formula & system & method & remark & result \\
\hline
CH3CH2I* dissociation to CH2CH2I* and H* on the PhEt-covered Ru(0001) surface (1.3 PhEt/nm²) & 1.59 nm² cell, PhEt: ethylbenzene & harmonic transition-state theory on rev-vdW-DF2 & this method missed its lab check on clean surfaces' barriers; may be too fast, as any rise to the separated fragments isn't counted; a reactant or product has no intact minimum; further bonds break past the saddle & log10(kf/s⁻¹) at 200 °C 12.3; log10(kf/s⁻¹) at 300 °C 12.5; log10(kf/s⁻¹) at 400 °C 12.5 \\
reaction Mo(PhEt)* + O* → Mo(cyclo[C(CHCH3)CHCHCHCHCH])* + OH* on Mo(321) & PhEt: ethylbenzene & harmonic transition-state theory on RPBE//rev-vdW-DF2 & an adsorbate's ring lies on the surface, and has nearly left its metal & log10 k_fwd (s⁻¹ per site, unit coverages) at 200 °C -4.6; log10 k_fwd (s⁻¹ per site, unit coverages) at 300 °C -1.5; log10 k_fwd (s⁻¹ per site, unit coverages) at 400 °C 0.7 \\